Simulation summary

According to DFT (r2SCAN), vacancy-mediated migration of Sb in Ta$_{2}$AlC (space group P6$_{3}$/mmc) (on the Al sublattice, in a pair with one Al vacancy) (remark: this method missed its lab check) has an activation energy of diffusion at a fixed vacancy concentration of 0.16 eV.
According to RPBE on r²SCAN geometries, vacancy-mediated migration of Cu in rhodium aluminide (space group Pm$\bar{3}$m) (on the Al sublattice, in a pair with one Al vacancy) (remark: the same calculation in r2SCAN missed its lab check) has an activation energy of diffusion at a fixed vacancy concentration of 2.27 eV.
At the optB86b-vdW on r²SCAN geometries level, Na migration by the vacancy mechanism in AuAl2 (space group Fm-3m) (on Al's site, paired with a vacancy of Al) (remark: the same calculation in r2SCAN missed its lab check) shows an activation energy of diffusion at a fixed vacancy concentration of 0.70 eV.
At the DFT (r2SCAN) level, vacancy-mediated migration of Pd in iridium monosilicide (space group Pnma) (Si-substitutional, in a pair with V_Si, axes chosen so that c > a > b) (remark: this method missed its lab check; an upper bound) shows an activation energy of diffusion at a fixed vacancy concentration of 0.31 eV.
At the PBEsol on r²SCAN geometries level, vacancy-mediated migration of Li in trimolybdenum silicide (space group Pm$\bar{3}$n) (on the Mo sublattice, in a pair with one Mo vacancy) (remark: the same calculation in r2SCAN missed its lab check) shows an activation energy of diffusion at a fixed vacancy concentration of 2.23 eV.
At the DFT (r2SCAN) level, vacancy-mediated migration of Sc in tungsten semicarbide (space group P$\bar{3}$1m) (on the W sublattice, in a pair with one W vacancy) (remark: this method missed its lab check) shows an activation energy of diffusion at a fixed vacancy concentration of 3.11 eV.
According to RPBE on r²SCAN geometries, vacancy-mediated migration of Be in ScAl (space group Pm$\bar{3}$m) (on the Sc sublattice, in a pair with one Sc vacancy) (remark: the same calculation in r2SCAN missed its lab check; the whole cell distorts, so it may depend on the cell's size; may not be converged with the cell's size; an upper bound) has an activation energy of diffusion at a fixed vacancy concentration of 1.27 eV.
According to RPBE on r²SCAN geometries, Sn migration by the vacancy mechanism in NbAl3 (space group I4/mmm) (on Al's site, paired with a vacancy of Al) (remark: the same calculation in r2SCAN missed its lab check) has an activation energy of diffusion at a fixed vacancy concentration of 0.56 eV.
At the PBEsol on r²SCAN geometries level, K migration by the vacancy mechanism in NbN (space group P-6m2) (on Nb's site, paired with a vacancy of Nb) (remark: the same calculation in r2SCAN missed its lab check; a structure wasn't relaxed in its final electronic state) shows an activation energy of diffusion at a fixed vacancy concentration of 2.36 eV.
At the DFT (r2SCAN) level, vacancy-mediated migration of Ca in Ni$_{2}$Al$_{3}$ (space group P$\bar{3}$m1) (on the Ni sublattice, in a pair with one Ni vacancy) (remark: this method missed its lab check; an upper bound) shows an activation energy of diffusion at a fixed vacancy concentration of 0.87 eV.
According to DFT (r2SCAN), vacancy-mediated migration of Zr in molybdenum monocarbide (space group P$\bar{6}$m2) (on the Mo sublattice, in a pair with one Mo vacancy) (remark: this method missed its lab check) has an activation energy of diffusion at a fixed vacancy concentration of 2.48 eV.
At the RPBE on r²SCAN geometries level, Rh migration by the vacancy mechanism in HfN (space group Fm-3m) (on N's site, paired with a vacancy of N) (remark: the same calculation in r2SCAN missed its lab check) shows an activation energy of diffusion at a fixed vacancy concentration of 2.96 eV.
According to RPBE on r²SCAN geometries, vacancy-mediated migration of vanadium in Ti$_{2}$CN (space group I4$_{1}$/amd) (atomically ordered alloy, impurity substituting for titanium and paired with a vacant titanium site) (remark: the same calculation in r2SCAN missed its lab check) has an activation energy of diffusion at a fixed vacancy concentration of 3.80 eV.
At the DFT (r2SCAN) level, vacancy-mediated migration of Fe in tantalum disilicide (space group P6$_{2}$22) (on the Ta sublattice, in a pair with one Ta vacancy) (remark: this method missed its lab check; an upper bound; a lower path may be missing) shows an activation energy of diffusion at a fixed vacancy concentration of 5.37 eV.
According to PBEsol on r²SCAN geometries, Fe migration by the vacancy mechanism in RhSi (space group Pnma) (on Rh's site, paired with a vacancy of Rh, axes b < a < c) (remark: the same calculation in r2SCAN missed its lab check; an upper bound) has an activation energy of diffusion at a fixed vacancy concentration of 2.68 eV.
At the optB86b-vdW on r²SCAN geometries level, vacancy-mediated migration of Na in Nb$_{4}$N$_{3}$ (space group I4/mmm) (on the Nb sublattice, in a pair with one Nb vacancy) (remark: the same calculation in r2SCAN missed its lab check) shows an activation energy of diffusion at a fixed vacancy concentration of 3.45 eV.